Computed values

DD-PBE0 on HSE06 geometries predicts that Si on Sn's site in rutile SnO2 (P42/mnm) (charge +1, spin 1/2, about C2v symmetry, nucleus: Sn with 6 O at 2.05 to 2.14 Å, 4.13 Å from the atom with the most spin, mean of 4 alike) (remark: the isotropic part lacks core polarization) has an isotropic ¹¹⁹Sn hyperfine coupling a of 7.51 MHz and an axial ¹¹⁹Sn hyperfine coupling b (A∥ = a + 2b) of -0.40 MHz.